a-SiO2 surface terminated by 4.1 Si-CH3 nm⁻², (cyclopentadienyl)tris(dimethylamido)hafnium adsorbed, in-plane cell area 1.45 nm² / optB88-vdW//r²SCAN+rVV10 (remark: not checked against measurements; one patch of a glass that a learned potential made; the slab may have a lower form) / molecular adsorption energy (negative if bound): -1.05 eV
bare ruthenium(0001), reaction Ru(acac)2(CO)2 → C12H13O6Ru* + H* (by C-H scission; Ru(acac)2(CO)2 = bis(acetylacetonato)dicarbonylruthenium), surface cell area 1.57 nm², p = 10 Pa / transition-state theory on r²SCAN+rVV10 (remark: this method missed its lab check on sticking probabilities; assumes that the H is carried off; the adsorbed molecule has a nearly broken bond; with estimated vibrations) / log10 of the net turnover frequency in s⁻¹ at 150 °C, neglecting competing reactions: 3.7 / log10 of the net turnover frequency in s⁻¹ at 250 °C, neglecting competing reactions: 4.1 / log10 of the net turnover frequency in s⁻¹ at 350 °C, neglecting competing reactions: 4.0 / log10 of the net turnover frequency in s⁻¹ at 450 °C, neglecting competing reactions: 4.0
near-interface oxygen vacancy in a-Al2O3/a-SiO2, in the amorphous Al2O3, 0.6 Å away from interface 1 / HISS (remark: one site in one model; a lower structure may be missing; the same calculation in HSE06 missed its lab check) / E(+2/0) − E_V, with E_V of amorphous Al2O3: 3.36 eV
initially bare amorphous HfO2, after adsorbing 5.0 HCl per nm², 1.20 nm² cell / r²SCAN+rVV10 (remark: a rebuilt layer, which a real surface needn't reach; one patch of a glass that a learned potential made) / mean net atomic charge (Bader) before modification, surface O that gains 1 added H neighbours: -1.31 e / Q_Bader (mean, after modification) of surface O bonded to 1 added H: -1.32 e / mean d(O–Hf) of intact back bonds, pre-modification, surface O receiving 1 added H: 2.116 Å / mean O–Hf back-bond length after modification, intact back bonds of surface O bonded to 1 added H: 2.294 Å
Si(100)-(2×1), with one H on each dimer atom, pyridine adsorbed, 1.18 nm² cell / transition-state theory on optB88-vdW//r²SCAN+rVV10 (remark: not checked against measurements) / log10[k_des,mol (s⁻¹)] at 150 °C: 12.7
H interstitial in low-density amorphous InGaZnO4 (4.75 g/cm³), averaged over 3 sites with the hydroxyl O coordinated by 2 In and 1 Ga, E_F at the CBM, referenced to ½H2 / hybrid DFT (HSE06) (remark: a learned potential made the glass; not checked against measurements) / charged-state formation energy (q = +1): -0.47 eV
Rh(111) with adsorbed CH3C(C)CH / r²SCAN+rVV10//rev-vdW-DF2 (remark: the same calculation in rev-vdW-DF2 missed its lab check; the slab's lower magnetic state isn't used) / ΔE_form (ref. CH4(g) and H2(g)): 3.71 eV
SiI4 adsorbed on OH-terminated amorphous Al2O3 (7.2 OH nm⁻²), 0.90 intact molecules per nm² / HSE06-D3//r²SCAN+rVV10 (remark: not checked against measurements; one small patch, and a learned potential made the glass; the surface is metastable, as it has a lower form; at best metastable, as a reacted form is lower in r2SCAN+rVV10) / adsorption energy E_ads (negative = exothermic): -1.10 eV
bare tungsten(110), reaction Hf(NMe2)4 → C8H23HfN4* + H* (by C-H scission; Hf(NMe2)4 = tetrakis(dimethylamido)hafnium) at a full inhibitor layer of iodoethane (bound by EtI → C2H4* + I* + ½ H2; 2.7 per nm²), in-plane cell area 1.48 nm² / r²SCAN+rVV10 (remark: the inhibitors move aside, over an unknown barrier) / length of the reacting C–H bond in the transition-state structure: 1.70 Å / length of the reacting H–W bond in the transition-state structure: 2.20 Å / length of the reacting C–W bond in the transition-state structure: 3.01 Å
(0001) surface of β-Si3N4 covered with NH2 (6.0 nm⁻²) and NH (6.0 nm⁻²), reaction N-H* + SiH3(NiPr2) → N-SiH2(NiPr2)* + H2 (first ligand exchange), A_cell = 1.50 nm² / r²SCAN+rVV10 / ZPE correction to the activation energy relative to the adsorbed state: -0.12 eV / vibrational zero-point contribution to the saddle-point energy relative to the reactants at infinite separation: -0.10 eV / ΔE_ZPE for reactant adsorption before reaction: 0.02 eV / ΔZPE (separated reactants → separated products): -0.20 eV
zirconium(III) nitride (Fm-3m, #225), cleavage fracture on (100) planes, both surfaces Zr–N terminated, initial interplanar distance 2.29 Å at the cleavage plane / RPBE on rescaled r²SCAN geometries (remark: not checked against measurements) / relaxed cleavage energy (sum over both faces, 1×1 cell): 2.41 J m⁻² / sum of the unrelaxed surface energies of the two cleavage faces (γ_1 + γ_2): 2.88 J m⁻² / σ_max of the rigid traction–separation curve (estimated at the r²SCAN peak position): 25.2 GPa
pair of neutral Cr and As atoms in vacuum, lowest state found, classical two-body scattering using the repulsive portion of V(R), COM collision energy / scalar-relativistic MP2 (remark: not checked against measurements; less sure, as one determinant describes the pair poorly) / momentum-transport cross section for collisions at 100 eV: 3.71 Å² / momentum-transport cross section for collisions at 300 eV: 2.28 Å² / momentum-transport cross section for collisions at 1000 eV: 1.17 Å²
reaction Ni(dmap)* → Ni(CH3N(CH2)CH2CH(CH3)O)* + H* on Ni(111), dmap: 1-dimethylamino-2-propoxide / harmonic transition-state theory on RPBE//rev-vdW-DF2 / log10(k_1/s⁻¹), forward step, T = 200 °C: -2.5 / log10(k_1/s⁻¹), forward step, T = 300 °C: 0.1 / log10(k_1/s⁻¹), forward step, T = 400 °C: 2.0 / log10 k_b (s⁻¹ per site, unit coverages) at 300 °C: 3.4
bare molybdenum(110), MoO2Br2 adsorbed on a full inhibitor layer of (dimethylamino)trimethylsilane (bound by SiMe3(NMe2) → SiC5H14N* + ½ H2; 2.0 per nm²), less one molecule per cell,, in-plane cell area 1.54 nm² / r²SCAN+rVV10 (remark: not checked against measurements) / molecular adsorption energy (negative if bound): -5.87 eV
AlN(0001) with 75% NH2 and 25% NH3 on the top-layer Al sites, C atom (in C5HF6O2, which has no bond to the surface; bonded to O and 2 C; one of 2 alike) of reacted hexafluoroacetylacetone (enol) (split into C5HF6O2 (with no bond to the surface) and H (on N)), adsorbed at an areal density of 1.00/nm² / HSE06 ΔSCF on r²SCAN+rVV10 geometries (remark: its lab check passed, but had no case like this; the slab has an unscreened polarization field; the slab's own field lowers the top's lines by roughly 0.55 eV against the substrate's; other products may be lower) / BE(C 1s) relative to E_vac of the surface prior to adsorption (single-line experimental calibration): 291.13 eV
*CH3OH decomposition to *CH3 + *OH over the Ni/Si-terminated (010) facet of NiSi (lattice constants b < a < c) / rev-vdW-DF2 (remark: not checked against measurements) / surface reaction energy ΔE, each adsorbate in its own cell: -1.74 eV
adsorbate-free Ru(0001) against model SiOCH (methylated a-SiO2, 2.8 Si-bound CH3 and 1.4 OH per square nanometre), initial uptake of (1-ethyl-1,4-cyclohexadiene)(ethylbenzene)ruthenium after the inhibitor 3-hexyne (100 Pa; a full layer wherever it stays), precursor gas at 10 Pa / transition-state theory on rev-vdW-DF2//r²SCAN+rVV10 (no better than guessing on published processes) (remark: this method missed its lab check on sticking probabilities; first steps on ideal surfaces, not a film's selectivity; one patch of a glass that a learned potential made; the limits are for a further step that takes 1 s or no time; the slab may have a lower form; this approach missed its lab check on selectivity; uptake on Ru(0001) is rough; uptake on SiOCH may be too low) / lower bound on the uptake rate on Ru(0001) relative to that on SiOCH at 150 °C, as log10: -80.7 / lower bound on the uptake rate on Ru(0001) relative to that on SiOCH at 250 °C, as log10: -64.8 / lower bound on the uptake rate on Ru(0001) relative to that on SiOCH at 350 °C, as log10: -54.0 / upper limit of the log10 uptake-rate ratio Ru(0001)/SiOCH at 150 °C: -78.2 / upper limit of the log10 uptake-rate ratio Ru(0001)/SiOCH at 250 °C: -60.2 / upper limit of the log10 uptake-rate ratio Ru(0001)/SiOCH at 350 °C: -48.7
4H-carborundum (P63mc, #186), Zn_Si, 4H polytype, charge 0, spin 1, on the hexagonal site of Si, about Cs symmetry, nucleus: Si with 4 C at 1.85 to 1.89 Å, 1.85 Å from the atom with the most spin, mean of 2 alike / r²SCAN on HSE06 geometries (remark: the isotropic part lacks core polarization) / ²⁹Si a_iso: 9.53 MHz / ²⁹Si anisotropic hyperfine parameter b (with A∥ = a + 2b): -0.40 MHz
gas-phase reaction Si(vinyl)F3 → SiHF3 + C2H2 / ωB97M-V//PBE0-D3(BJ) (remark: not checked against measurements) / enthalpy of activation at 298 K (one step): 374.9 kJ/mol / Δ‡G (one step, 298 K, 1 bar): 377 kJ/mol / Δ‡G (one step, 500 K, 1 bar): 377 kJ/mol / Δ‡G (one step, 700 K, 1 bar): 377 kJ/mol
RuO4 adsorbed on bare Cu(111), coverage 1.14 per nm², intact / vdW-DF2 / shortest adsorbate–surface Ru–Cu distance: 2.78 Å
gaseous OsF, name: osmium monofluoride / B2GP-PLYP-D3(BJ)//ωB97X-D3(BJ) / ΔE_elec(sextet − quartet): 0.17 eV
TiO2 (anatase, (101) surface, no adsorbates), ordered monolayer of the phosphonic acid C12H27O3P (R-PO(OH)2 → RPO3H* + H*, R = dodecyl, H* on a surface anion), packing density 5.17 molecules/nm², 2 per supercell / optB88-vdW on rev-vdW-DF2 geometries (remark: not checked against measurements; protons moved, so the layer isn't quite the equation's product) / average reaction energy per adsorbate (uncoated surface and gas as reference, negative = favourable): -3.38 eV
H atom transfer from adsorbed CH3N to the Al-terminated Al3Ti(110) surface, leaving CH2N* / rev-vdW-DF2 (remark: not checked against measurements) / surface reaction energy ΔE, each adsorbate in its own cell: 0.53 eV
the reaction C2H4* → CH2CH* + H* on Si-terminated MnP-type RhSi(011) (axes b < a < c) / optB88-vdW//rev-vdW-DF2 (remark: the same calculation in rev-vdW-DF2 missed its lab check) / forward activation barrier from the adsorbed reactant: 1.02 eV / E_a,app (from the gas-phase reactant): -0.06 eV
tungsten substituting for indium near the interface of amorphous HfO2 on amorphous In3GaZn2O8, in the amorphous In3GaZn2O8, 3.0 Å away from interface 1 / HISS (remark: one site in one model; shallow levels aren't counted) / q(E_F = E_VBM), a-In3GaZn2O8: 3 e / stable charge state with the Fermi level at the conduction band minimum of a-In3GaZn2O8: 2 e